DFT results

At the MACE-MPA-0+D3(BJ) (machine-learned potential) level, trigonal Ag₃NaC₂O₆ (space group P3̄m1) shows a Voigt–Reuss–Hill shear modulus of 7.24 GPa, a modulus of elasticity (Hill average) of 20.86 GPa, a maximum phonon frequency at Γ (simulation cell) of 1378 cm^-1 and a ν_H of 0.440. At the MACE-MPA-0 (machine-learned potential) level, trigonal InSc₅N₆ (space group P3̄m1) shows a Voigt–Reuss–Hill shear modulus of 132.6 GPa, a modulus of elasticity (Hill average) of 320.8 GPa, an elastic tensor component C11 of 395.3 GPa, an elastic tensor component C12 of 100.4 GPa, an elastic tensor component C13 of 80.78 GPa and an elastic tensor component C33 of 350.4 GPa. According to SevenNet-0 (machine-learned potential), orthorhombic Mo₂W₃Ta (space group Amm2) has a Voigt–Reuss–Hill shear modulus of 32.97 GPa, a modulus of elasticity (Hill average) of 95.13 GPa, a maximum phonon frequency at Γ (simulation cell) of 188.3 cm^-1, a mixing energy relative to W₂Mo and Ta₂Mo in the Fmmm structure of -93.35 meV atom⁻¹, a ν_H of 0.443 and a polycrystalline longitudinal sound velocity of 4.532 km/s. According to MACE-MPA-0 (machine-learned potential), rhombohedral ordered CdS₀.₈Te₀.₂ (space group R3m) has a Voigt–Reuss–Hill shear modulus of 13.38 GPa, a modulus of elasticity (Hill average) of 36.53 GPa, an elastic tensor component C11 of 67.03 GPa, an elastic tensor component C12 of 34.72 GPa, an elastic tensor component C13 of 31.72 GPa and an elastic tensor component C33 of 76.07 GPa. According to PET-MAD-S 1.6 (machine-learned potential), triclinic Zn₄Si₃GeN₈ (space group P1) has a Voigt–Reuss–Hill shear modulus of 90.21 GPa, a modulus of elasticity (Hill average) of 231.6 GPa, a maximum phonon frequency at Γ (simulation cell) of 894.1 cm^-1, a mixing energy relative to ZnGeN₂ and ZnSiN₂ in the P21/c structure of 3.391 meV atom⁻¹, a ν_H of 0.284 and a polycrystalline longitudinal sound velocity of 7.758 km/s. At the PET-MAD-S 1.6+D3(BJ) (machine-learned potential) level, In4Te2SeS (space group Cm) shows a Voigt–Reuss–Hill shear modulus of 14.88 GPa, a modulus of elasticity (Hill average) of 37.91 GPa and a ν_H of 0.273. According to PET-OMat-S+D3(BJ) (machine-learned potential), CaMg5Te6 (space group Cm) has a Voigt–Reuss–Hill shear modulus of 6.41 GPa, a modulus of elasticity (Hill average) of 18.14 GPa and a ν_H of 0.414. According to SevenNet-0 (machine-learned potential), SrAgSeF (space group P4/nmm) has a Voigt–Reuss–Hill shear modulus of 20.09 GPa, a modulus of elasticity (Hill average) of 53.39 GPa, an elastic tensor component C11 of 88.84 GPa, an elastic tensor component C12 of 36.32 GPa, an elastic tensor component C13 of 39.50 GPa and an elastic tensor component C33 of 63.41 GPa. According to PBEsol, rhombohedral In₃ScO₆ (space group R3) has a Voigt–Reuss–Hill shear modulus of 66.53 GPa, a modulus of elasticity (Hill average) of 176.7 GPa, an elastic tensor component C11 of 288.0 GPa, an elastic tensor component C12 of 152.4 GPa, an elastic tensor component C13 of 116.8 GPa and an elastic tensor component C33 of 220.5 GPa. According to MACE-MPA-0+D3(BJ) (machine-learned potential), trigonal MoWSe₂S₂ (space group P3m1) has a Voigt–Reuss–Hill shear modulus of 36.22 GPa, a modulus of elasticity (Hill average) of 89.96 GPa, a mixing energy relative to WMoSe₄ and WMoS₄ in the P6̄m2 structure of 13.88 meV atom⁻¹ and a ν_H of 0.242. At the PET-MAD-S 1.6 (machine-learned potential) level, rhombohedral ordered Cd₀.₂Zn₀.₈S (space group R3m) shows a Voigt–Reuss–Hill shear modulus of 28.38 GPa, a modulus of elasticity (Hill average) of 75.05 GPa, an elastic tensor component C11 of 114.0 GPa, an elastic tensor component C12 of 49.00 GPa, an elastic tensor component C13 of 43.85 GPa and an elastic tensor component C33 of 133.8 GPa. According to MACE-MPA-0 (machine-learned potential), NaLiTaNbO6 (space group R3) has a Voigt–Reuss–Hill shear modulus of 56.48 GPa, a modulus of elasticity (Hill average) of 142.2 GPa, an elastic tensor component C11 of 182.2 GPa, an elastic tensor component C12 of 49.23 GPa, an elastic tensor component C13 of 56.71 GPa and an elastic tensor component C33 of 195.1 GPa. At the PET-MAD-S 1.6 (machine-learned potential) level, L12 AuPd₃ (space group Pm3̄m) shows a Voigt–Reuss–Hill shear modulus of 38.07 GPa, a modulus of elasticity (Hill average) of 105.7 GPa, an enthalpy of mixing ΔH_mix with respect to pure Fm3̄m palladium and Fm3̄m gold of -36.11 meV atom⁻¹, a ν_H of 0.388, a polycrystalline longitudinal sound velocity of 3.892 km/s and an aggregate shear-wave velocity V_S of 1.667 km/s. According to PET-OMAD-S (machine-learned potential), rhombohedral ordered Sn₀.₃Ge₀.₃Si₀.₄ (space group R3m) has a Voigt–Reuss–Hill shear modulus of 29.63 GPa, a modulus of elasticity (Hill average) of 76.55 GPa, an elastic tensor component C11 of 106.3 GPa, an elastic tensor component C12 of 40.28 GPa, an elastic tensor component C13 of 35.46 GPa and an elastic tensor component C33 of 116.8 GPa. At the MACE-MPA-0 (machine-learned potential) level, Cd3Pr (space group Fm-3m) (remark: not the ground state) shows a Voigt–Reuss–Hill shear modulus of 22.01 GPa, a modulus of elasticity (Hill average) of 57.65 GPa, an elastic tensor component C11 of 72.09 GPa, an elastic tensor component C12 of 39.70 GPa, an elastic tensor component C44 of 27.02 GPa and a ν_H of 0.310. According to PET-MAD-S 1.6 (machine-learned potential), orthorhombic MoWGeSi₃ (space group Amm2) has a Voigt–Reuss–Hill shear modulus of 161.7 GPa and a modulus of elasticity (Hill average) of 378.5 GPa.